DFT results

Q: What does r²SCAN+rVV10 give for TlGeF3 in P21/m?
A: The 6s orbital population per Tl atom (occupied states) is 1.9, the occupied Tl 6s band center relative to the valence band maximum is -2.80 eV, the 6p orbital population per Tl atom (occupied states) is 0.5, the occupied Tl 6p band center relative to the valence band maximum is -3.77 eV, the 4s orbital population per Ge atom (occupied states) is 1.5 and the occupied Ge 4s band center relative to the valence band maximum is -4.53 eV.